Computed values

According to r²SCAN, silicon on the aluminum site (site 1 of 3) in Mg₅Al₉ [R3̄m, no. 166] (1 in 36) has a substitution energy of 0.4 eV.

At the PBEsol+SOC level, an isolated sheet of LiCrBr₄ [P2/m, no. 10] (1 layer) shows a net moment of 0.5 μB per atom.